Computed values

[r²SCAN on HSE06 geometries] m-ZrO2, F substitutional on O paired with an Y substitutional on Zr, charge +1, spin 1/2, on the O site with 3 Zr at a mean 2.09 Å, about C1 symmetry, nucleus: Zr with 7 O at 2.05 to 2.28 Å, 2.18 Å from the atom with the most spin: ⁹¹Zr quadrupole coupling constant C_Q = 18.0 MHz, net unpaired spin inside the atomic Voronoi polyhedron = -0.015 electrons
[PBEsol on HSE06 geometries] HfZrO4 (space group No. 7), Al substitutional on Zr paired with a W substitutional on Hf, polar orthorhombic phase, Hf and Zr in alternate (001) planes, charge -2, spin 3/2, about C1 symmetry, nucleus: Zr with 7 O at 2.02 to 2.41 Å, 3.06 Å from the atom with the most spin (remark: not checked against measurements): ⁹¹Zr quadrupole coupling constant C_Q = 28.6 MHz
[PBEsol on HSE06 geometries] tetragonal ZrSiO4 (space group No. 141), vacant Si site, charge 0, spin 1, about C1 symmetry, nucleus: Zr with 8 O at 2.03 to 2.46 Å, 3.39 Å from the atom with the most spin (remark: a lower, rearranged state exists; the state is in doubt): ⁹¹Zr quadrupole coupling constant C_Q = -42.9 MHz, net unpaired spin inside the atomic Voronoi polyhedron = 0.011 electrons